Computed values

Si-terminated IrSi(011) with subsurface interstitial N, axes b < a < c, weakest-bound N of an adlayer of 5.1 atoms/nm² (4 per cell) moved below the surface to its most stable site 2.15 to 4.3 Å deep, other N atoms left on the surface by rev-vdW-DF2 (remark: this method missed its lab check on pure metals; the layer reconstructs the surface, and other reconstructions may be lower; a whole plane shifted sideways, so it may depend on the slab's size; reference state: metastable, as a structure with two adatoms bonded lies lower) => energy relative to N on the surface 0.77 eV
subsurface N_i below the stepped Ir(211) surface, 7 N adatoms per cell (9.6 nm⁻²), the most weakly bound one moved to its preferred site between 2.15 and 4.3 Å deep while the rest remain adsorbed by r²SCAN+rVV10 on rescaled rev-vdW-DF2 geometries (remark: the same calculation in rev-vdW-DF2 missed its lab check on pure metals; reference state: metastable, as a structure with two adatoms bonded lies lower) => energy relative to N on the surface 1.45 eV